DFT results

Pt₂Pd₂Sn (C2/m, no. 12) by PET-OMat-S (machine-learned potential) -> energy of formation -0.34 eV/atom
LiSrMgSiN₃ (C2/m, no. 12) by LDA (remark: doubtful: it includes the strain energy of another functional's geometry) -> energy of formation -1.24 eV/atom